According to r2SCAN meta-GGA, ZnO [P6₃mc] (wurtzite, uniaxial compression along [21̄1̄0], all other stress components relaxed) (remark: past the first instability in r2SCAN) has an interatomic distance of the most elongated Zn-O neighbor pair at 14% strain in compression of 1.960 Å, an interatomic distance of the most elongated Zn-O neighbor pair at 16% strain in compression of 1.959 Å, an interatomic distance of the most elongated Zn-O neighbor pair at 18% strain in compression of 1.959 Å, an interatomic distance of the most elongated Zn-O neighbor pair at 20% strain in compression of 1.958 Å, an interatomic distance of the most elongated Zn-O neighbor pair at 22% strain in compression of 1.960 Å and an interatomic distance of the most elongated Zn-O neighbor pair at 24% strain in compression of 1.959 Å.